At the DFT-PBEsol level, the gallium aluminum arsenide Ga2AlAs3 in C222 shows a mh* (harmonic average over directions) of 0.128 m0, a Voigt–Reuss–Hill shear modulus of 41.80 GPa, a polycrystalline Young's modulus (Hill) of 104.7 GPa, a ν_VRH of 0.252 and a Vickers hardness HV from an empirical formula of 6.312 GPa.
At the SCAN+rVV10 level, InGaAl2AsPSb2 in P1 shows a mh* (harmonic average over directions) of 0.165 m0 and a mixing enthalpy with respect to P2 InGaAl2P2Sb2 and P2 InGaAl2As2Sb2 of 0.630 meV per atom.
According to TASK, Al4PAsSb2 in I-42m has a mh* (harmonic average over directions) of 0.276 m0.
According to EV93, lutetium pyrogermanate in C2/m (remark: doubtful) has a mh* (harmonic average over directions) of 2.992 m0.
According to DFT-r2SCAN, K3Ta2AsO9 in P-3m1 (remark: doubtful) has a mh* (harmonic average over directions) of 1.388 m0.
According to DFT-r2SCAN, K2AuH5 in I4mm (remark: doubtful) has a mh* (harmonic average over directions) of 1.734 m0.
At the r²SCAN-L level, Sr3SSe2 in Immm shows a mh* (harmonic average over directions) of 0.522 m0.
At the SOGGA level, the sodium indium sulfide NaInS2 in P3m1 (remark: doubtful) shows a mh* (harmonic average over directions) of 0.686 m0.
At the DFT (LDA) level, the thallium cadmium indium bromide TlCdInBr6 in P312 (remark: doubtful: it relaxed to a cell whose proportions differ from the given one's by over 8%) shows a mh* (harmonic average over directions) of 0.910 m0.
At the mTASK level, RbInO2 in R-3m (remark: doubtful) shows a mh* (harmonic average over directions) of 1.441 m0.
At the MS1 level, KZn2BO3Br2 in R32 shows a mh* (harmonic average over directions) of 2.044 m0.
According to SCAN+rVV10, the indium aluminum tungsten oxide InAlWO6 in P-31c has a mh* (harmonic average over directions) of 1.717 m0.
According to OFR2, cubic antiperovskite Li3OI has a mh* (harmonic average over directions) of 0.939 m0.
At the PBEsol+U level, CdZn3O4 in R-3m (remark: doubtful) shows a mh* (harmonic average over directions) of 0.845 m0.
At the DFT-HSE06 level, CdHg2ZnTe4 in Amm2 shows a mh* (harmonic average over directions) of 0.136 m0 and a mixing enthalpy with respect to Amm2 Cd3ZnTe4 and Amm2 Hg3ZnTe4 of 0.977 meV per atom.
According to PBEsol+D3(BJ)-ATM, AlGaTe5 in I-4 has a mh* (harmonic average over directions) of 0.253 m0, a Voigt–Reuss–Hill shear modulus of 25.34 GPa, a polycrystalline Young's modulus (Hill) of 60.31 GPa, a highest zone-center phonon frequency of the computed cell of 319.8 1/cm, a mixing enthalpy with respect to I4/m Ga2Te5 and I4/m Al2Te5 of 0.985 meV per atom and a ν_VRH of 0.190.
At the DFT-PBEsol level, Mg4SiGe3N8 in P1 shows a mh* (harmonic average over directions) of 1.768 m0, a Voigt–Reuss–Hill shear modulus of 88.31 GPa, a polycrystalline Young's modulus (Hill) of 223.8 GPa, a highest zone-center phonon frequency of the computed cell of 841.5 1/cm, a mixing enthalpy with respect to Pna21 MgSiN2 and Pna21 MgGeN2 of 3.494 meV per atom and a ν_VRH of 0.267.
At the optB86b-vdW level, GaAlB2N4 in R3m shows a mh* (harmonic average over directions) of 0.645 m0.
At the DFT-PBEsol level, As2SO6 in C2/c (remark: doubtful) shows a mh* (harmonic average over directions) of 2.084 m0.
At the DFT-r2SCAN level, YTlSSe in P-6m2 shows a mh* (harmonic average over directions) of 0.335 m0.
According to DFT-PBEsol, rock-salt cesium fluoride (+2.25% equibiaxial strain in (001)) has a mh* (harmonic average over directions) of 1.747 m0, a strain energy per atom of 3.921 meV per atom and an avg. in-plane stress (+ = tension) of 1.025 GPa.
At the DFT-r2SCAN level, MgLu2GeO6 in R-3 shows a mh* (harmonic average over directions) of 2.040 m0.
According to HSE06+D3(BJ), GaAl2Te3 in C2/m has a mh* (harmonic average over directions) of 0.426 m0, a Voigt–Reuss–Hill shear modulus of 17.59 GPa, a polycrystalline Young's modulus (Hill) of 43.78 GPa and a ν_VRH of 0.244.
At the DFT-PBEsol level, Zn3CdO2S2 in C2 shows a mh* (harmonic average over directions) of 0.357 m0, a Voigt–Reuss–Hill shear modulus of 29.77 GPa, a polycrystalline Young's modulus (Hill) of 81.17 GPa, a highest zone-center phonon frequency of the computed cell of 464.4 1/cm, a mixing enthalpy with respect to I-42d Cd2OS and I-42d Zn2OS of 4.310 meV per atom and a ν_VRH of 0.363.
At the v2-sregTM level, SnPbSi2O8 in C2/m shows a mh* (harmonic average over directions) of 1.456 m0.
According to DFT-PBEsol, the cesium tin zinc telluride Cs2SnZn2Te4 in C2/m has a mh* (harmonic average over directions) of 0.732 m0, a Voigt–Reuss–Hill shear modulus of 13.64 GPa, a polycrystalline Young's modulus (Hill) of 34.17 GPa, a ν_VRH of 0.252 and a vL (polycrystal) of 2.745 km s⁻¹.
According to PBEsol+U, Co2SbAsO2 in P21 has a mh* (harmonic average over directions) of 0.796 m0.
According to r²SCAN+rVV10, SnZnSeTe in P63mc has a mh* (harmonic average over directions) of 0.250 m0.
According to DFT-r2SCAN, PbSi4C5 in R3m (remark: doubtful: the gap is so narrow that the bands may be inverted) has a mh* (harmonic average over directions) of 0.599 m0.
According to DFT-PBEsol, Ag2Cu4AsPS8 in Pm has a mh* (harmonic average over directions) of 0.663 m0, a Voigt–Reuss–Hill shear modulus of 28.27 GPa, a polycrystalline Young's modulus (Hill) of 75.93 GPa, a highest zone-center phonon frequency of the computed cell of 469.3 1/cm, a mixing enthalpy with respect to Pmn21 AgCu2PS4 and Pmn21 AgCu2AsS4 of 2.013 meV per atom and a ν_VRH of 0.343.
At the TASK level, Mg2PAt in I-42d (remark: doubtful) shows a mh* (harmonic average over directions) of 1.294 m0.
At the DFT-r2SCAN level, rubidium tellurate in I4/mmm shows a mh* (harmonic average over directions) of 2.355 m0.